- gallium monoselenide (GaSe), neutral vacant Se site in a sheet, periodic cell with 36 atoms: HSE06@PBE (remark: doubtful: differences from other cells or methods may come from unequal k-meshes, smearings or other settings) ionization energy 5.68 eV